{"compound": "TcBr4", "space_group": "P2/c", "method": "r2SCAN+rVV10", "nearest neighbours (Tc–Br) [Å]": 2.41}
{"compound": "Ag2CdSiSeS3", "space_group": "No. 8", "method": "r2SCAN", "distance to the next valence band [eV]": 0.45}